Calculated properties

formula & space group & case & method & remark & result \\
\hline
monoclinic HfO$_{2}$ & - & pair made of lanthanum incorporated on the hafnium sublattice and lanthanum incorporated on the hafnium sublattice, charge -1, spin 1/2, about C1 symmetry, nucleus: O with 2 Hf at 2.08 to 2.12 Å and 2 La at 2.38 to 2.39 Å, 2.52 Å from the atom with the most spin & r2SCAN on HSE06 geometries & this charge is never the stable one & integrated spin magnetization in the atom's Voronoi volume 0.055 electrons \\
bare Ir(111) surface & - & ordered monolayer of the thiol C10H5F17S (R-SH → RS* + ½ H2, R = 1H,1H,2H,2H-perfluorodecyl), packing density 3.14 molecules/nm², 2 per supercell & rev-vdW-DF2 & this kind of calculation missed its lab check & ML thickness (top atom of uncoated substrate to top atom of film, leaving out H) 13.1 Å \\
gaseous BrF4 & - & name: bromine tetrafluoride & binary-encounter-Bethe (BEB) theory on G0W0 levels//ωB97X-D3(BJ) & not checked against measurements & electron collisional ionisation rate coefficient in a Maxwellian plasma with kT_e = 2 eV 2.7e-17 m³/s; electron collisional ionisation rate coefficient in a Maxwellian plasma with kT_e = 3 eV 4.2e-16 m³/s; electron collisional ionisation rate coefficient in a Maxwellian plasma with kT_e = 5 eV 4.6e-15 m³/s; electron collisional ionisation rate coefficient in a Maxwellian plasma with kT_e = 10 eV 3.6e-14 m³/s \\
ZnTe (F-43m) with Na on 6.25% of the Zn sites (1.1×10²¹ cm⁻³) & - & periodic array of neutral dopants, at the undoped r2SCAN+rVV10 lattice, no spin-orbit coupling & DFT (r2SCAN) & not checked against measurements & carrier group velocity at the Fermi surface divided by that of the pristine host band, corrected for the array's zone folding 0.85; band-unfolding weight on the Fermi surface 79 %; Na-derived fraction of the band at the Fermi level E$_{F}$ 0.3 %; replaced-atom character of the undoped band at the Fermi surface 1.1 % \\
Si-C bond cleavage of the SiF$_{3}$-CH$_{2}$F cluster by F⁻ in aqueous solution (pristine or plasma-exposed low-k film model) & - & 3 additional explicit water molecules, 1 M etchant, associative mechanism & ωB97M-V/SMD//B3LYP-D4 & this method missed its lab check; the change with temperature is unreliable & Gibbs energy of activation at 80 °C taken as the largest increase from the reactants or any preceding minimum 120.9 kJ/mol; lg(k/s⁻¹) per bond from Eyring theory at 80 °C and c(etchant) = 1 mol/L -5.0 \\
SiC & P6$_{3}$mc & Ge_Si at the Si core of the Frank partial bounding an intrinsic stacking fault, 4H polytype, b = 1/4[0001], u = ⟨11-20⟩, stacking-fault plane (0001), lowest-energy core model found, linear defect density 1 per 12.3 Å & DFT (r2SCAN) & - & nearest-neighbor distance of Ge at the dislocation core, charge state 0 2.00 Å; q_Löwdin(Ge) at the dislocation core, defect charge q = 0 0.82 e; lowest-energy site to core center distance (q = 0) 2.1 Å; Voronoi excess volume, before segregation, of its most favourable core site at charge 0 13.7 % \\
Cu & Fm-3m & Mn-Ti pair (Mn on Cu's site and Ti on Cu's site), 108-site supercell, 3.56 Å apart, on lattice sites 3.57 Å apart, sharing 4 host neighbours & RPBE on rescaled r2SCAN geometries & the same calculation in r2SCAN missed its lab check on indium's pairs in Cu and Ag & binding energy E$_{b}$ (positive values indicate an attractive interaction) 0.044 eV \\
gas-phase dissociation Hf(allyl)(NMe2)3⁻ → Hf(allyl)(NMe2)2 + NMe2⁻ & - & - & ωB97M-V//ωB97X-D3(BJ) & not checked against measurements & D(0 K) 3.23 eV \\